Computed values

Calculations on CrNaO4Rb2 (space group P2_1) with r²SCAN+U yield an energy above the convex hull of 0.0 meV per atom and a volumetric mass density of 3.69 g/cm^3.